Ag3Cu in P63/mmc, on the lattice of Pt3Cu by LDA -> density of electronic states g(E) within roughly 0.2 eV on either side of the Fermi level 0.311 states/eV per atom
Nb2RhNiCu2Al2 in P-4m2, #115 by HSE06 -> density of electronic states g(E) within roughly 0.2 eV on either side of the Fermi level 0.274 states/eV per atom
WTa2Mo3 in Cmm2, #35 by WC -> density of electronic states g(E) within roughly 0.2 eV on either side of the Fermi level 0.553 states/eV per atom
YRu2Ga2C in P4/mmm, on the lattice of YFe2Ga2C by optB88-vdW+SOC -> density of electronic states g(E) within roughly 0.2 eV on either side of the Fermi level 0.495 states/eV per atom
Pt3CuAl2 in P4/mmm, on the lattice of Rh3CuAl2 by vdW-DF3-opt1 -> density of electronic states g(E) within roughly 0.2 eV on either side of the Fermi level 0.373 states/eV per atom
MgPt2Al in I4/mmm, #139, fixed MgPt2In cell by optB88-vdW -> density of electronic states g(E) within roughly 0.2 eV on either side of the Fermi level 0.264 states/eV per atom, mean Fermi speed 9.574 10⁵ m/s
Hf2TiSb in P4/mmm, #123 by PBEsol -> density of electronic states g(E) within roughly 0.2 eV on either side of the Fermi level 1.320 states/eV per atom, mean Fermi speed 2.162 10⁵ m/s, spin polarisation near the Fermi level -4.38 %, Voigt–Reuss–Hill shear modulus 56.97 GPa, Hill-averaged Young's modulus 147.8 GPa, C11 164.7 GPa
TaW2Nb in F-43m, #216, fixed TaW2Mo cell by vdW-DF -> density of electronic states g(E) within roughly 0.2 eV on either side of the Fermi level 0.688 states/eV per atom
NbMo2 in Fd-3m by HSE06 -> density of electronic states g(E) within roughly 0.2 eV on either side of the Fermi level 0.766 states/eV per atom
Ag3Al in Pm-3m, #221, fixed Ag3In cell by SCAN -> density of electronic states g(E) within roughly 0.2 eV on either side of the Fermi level 0.306 states/eV per atom, mean Fermi speed 11.82 10⁵ m/s
MgScPt in Cmcm, #63, -4.5% biaxial strain parallel to (001), zero out-of-plane strain by BEEF-vdW -> density of electronic states g(E) within roughly 0.2 eV on either side of the Fermi level 0.645 states/eV per atom, strain energy 61.73 meV per atom, mean in-plane stress (negative in compression) -12.71 GPa
W2MoPd in P4/mmm, #123 by r2SCAN -> density of electronic states g(E) within roughly 0.2 eV on either side of the Fermi level 0.874 states/eV per atom, mean Fermi speed 3.898 10⁵ m/s, direction-averaged ω_p 5.536 eV, in-plane Drude plasma frequency 5.329 eV, unscreened plasma frequency along c 5.928 eV, ρ × λ (directional average) 8.266 10⁻¹⁶ Ω m²
Sn2SSeTe2 in Pm, #6 by BEEF-vdW -> density of electronic states g(E) within roughly 0.2 eV on either side of the Fermi level 0.345 states/eV per atom
LaYRhNi in Amm2, #38 by HISS -> density of electronic states g(E) within roughly 0.2 eV on either side of the Fermi level 0.540 states/eV per atom, mean Fermi speed 4.695 10⁵ m/s
TaIr in I4_1/amd, #141 by LDA -> density of electronic states g(E) within roughly 0.2 eV on either side of the Fermi level 0.592 states/eV per atom, mean Fermi speed 4.806 10⁵ m/s
C15 CaRh2 by WC -> density of electronic states g(E) within roughly 0.2 eV on either side of the Fermi level 1.123 states/eV per atom